r²SCAN run on amorphous phase of In-Ga-Zn-O with 3:1:2 cation stoichiometry, O atom (bonded to 2 In and 2 Zn; 2.85 Å from the defect) at interstitial H (charge -1; as H on metal; nearest metals Zn at 1.7 Å, In at 1.9 Å, In at 2.8 Å, Zn at 3.0 Å and Zn at 3.2 Å) (remark: such values missed their lab check; a learned potential made the glass; usually not the lowest form at this charge; includes a lasting rearrangement of the glass) finished: ¹⁷O quadrupole coupling C_Q (eQV_zz/h) = 4.38 MHz, quadrupolar asymmetry parameter ηQ = 0.34
rev-vdW-DF2 run on reaction RhCp(CO)2* → RhCp(CO)* + CO* on Rh(111) precovered with 1.3 (Cp) per nm², in-plane cell area 1.57 nm² (remark: this method missed its lab check on clean surfaces' barriers; the clean surface's value is doubtful) finished: ΔEa,app (covered − clean), with gas-phase reference states = 0.01 eV